First-principles data

r2SCAN gives SnSiSe3 in R-3 (remark: doubtful: it relaxed to a cell whose proportions differ from the given one's by over 8%) a C33 of 11.75 GPa, a C44 of 5.23 GPa, a max. Γ phonon freq. (computed cell) of 387.9 1/cm, an isotropic Poisson ratio (VRH) of 0.279, a longitudinal wave velocity of the polycrystalline aggregate of 2.900 km/s and a polycrystalline transverse sound velocity of 1.605 km/s.